Formula; Space group; Case; measured; Functional; Remark; Result
dimagnesium silicate; Cmc21, no. 36; Rh dopant on a Si site (RhSi), sublattice concentration 1/6; undoped Mg2SiO4 (forsterite, Pnma): band gap 8.4 eV (single crystal); MVS; -; "theoretical widest gap near the Fermi level 2.021 eV; theoretical gap between filled and empty levels 0.194 eV"
Ge2I6Mg; P-1, no. 2; neutral Mg interstitial (Mg_i), supercell size: 36 atoms; -; HSE12; -; "theoretical widest gap near the Fermi level 2.352 eV; theoretical gap between filled and empty levels 2.352 eV"
CdMg2S4Zn; P3m1, no. 156; neutral Mg interstitial (Mg_i), relative to the pure elements, supercell of 48 atoms; -; AM05; doubtful: it includes the strain energy of another functional's geometry; formation energy 1.30 eV
GaMg14Sn; P-6m2, no. 187; neutral Mg vacancy defect (VMg) (next to 1 Ga, 10 Mg and 1 Sn), relative to the pure elements, supercell of 32 atoms; -; PET-OMat-S (machine-learned potential); -; formation energy 0.67 eV
SrCo2Sb2; I4/mmm; (101) surface, 8.0 Å film; -; HISS; -; theoretical band gap 0.00 eV
OPoTh; P4/nmm, no. 129; sheet, layer count 2; -; rVV10; -; electron affinity 4.51 eV
Ir2ZnAl; P4/mmm; neutral Ir vacancy, 32-atom cell, from the pure elements; -; HSE06 hybrid DFT; doubtful: it includes the strain energy of another functional's geometry; formation energy 2.21 eV
Ba3S7Ti2; I4/mmm, no. 139; -; -; DFT (PBEsol); -; density of states within about 0.4 eV of the Fermi level 0.265 states/eV per atom
CaSr8 (101) surface; I4/mmm, no. 139; 10.6-Å-thick slab; -; r2SCAN meta-GGA; -; "mean distance to the nearest neighbour 4.137 Å; distance between the film's outermost nuclei 8.940 Å; shortest distance between two atoms 4.083 Å"
MoV5 (100) surface; Cmmm, no. 65; 8.5-Å-thick slab; -; DFT-LDA; -; work function 4.90 eV
NaLaOsH6; F-43m; Ba substituting for Na, 1 in 8; -; DFT (PBEsol); doubtful: the moment doesn't fit the electron count, so bands are partly filled on this k-mesh; "net spin moment of the cell 0.775 μB; largest spin moment on one atom 0.025 μB"
Cu2Al3; P-3m1; (11-20) surface, 4.1 Å film; -; DFT (PBEsol); doubtful; work function 4.49 eV
Na2Sb2Se3S; Pm; -; -; TASK; -; median energy of the optical transitions 4.325 eV
NiAs-type IrSn; -; Zr dopant on a Sn site (ZrSn), dopant: Zr, 12.5%; -; optB86b-vdW; -; density of states within about 0.4 eV of the Fermi level 0.491 states/eV per atom
MgPSe3; R-3; sheet, 2 layers; -; r2SCAN+D3(BJ); -; hole mass (harmonic mean over directions) 0.564 m_e
AlNO2Zn2; Cmc21, no. 36; -; -; MACE-MPA-0 (machine-learned potential); -; volume 11.7 Å³/atom
CuMgPdZr; F-43m, no. 216; -; -; DFT (PBEsol); -; lowest optical phonon at the zone centre (negative if imaginary) 92.18 cm⁻¹
CaPt2; P63/mmc, no. 194; neutral B in an interstitial position (B_i), Pt-rich limit, 36-atom supercell; -; PET-OMat-S (machine-learned potential); -; formation energy 0.68 eV
Ag3Bi3GaS8; R-3m, no. 166; neutral Ag interstitial (Ag_i), supercell size: 30 atoms; -; DFT (PBEsol); -; density of states within about 0.4 eV of the Fermi level 0.206 states/eV per atom
As3In4P; Pmn21, no. 31; -; -; HSE06 hybrid DFT; -; theoretical smallest direct gap 0.531 eV
Au3BaBi3 (0001) surface; P63/m, no. 176; 9.6-Å-thick slab; -; HSEsol+SOC; doubtful: this k-mesh is coarse for a metal; work function 4.10 eV
Ag7Cu3; Amm2, no. 38; -; -; HSE06 hybrid DFT; -; theoretical band gap 0.00 eV
CoFeNi3 (100) surface; I4mm, no. 107; 6.1-Å-thick slab; -; HSE06 hybrid DFT; doubtful: the cells may be in different spin or electronic states, so their differences needn't come from the stated change; net magnetic moment 1.57 μB/atom
As4Ni3PdY4; Pmm2, no. 25; -; -; r2SCAN meta-GGA; -; density of states within about 0.4 eV of the Fermi level 0.374 states/eV per atom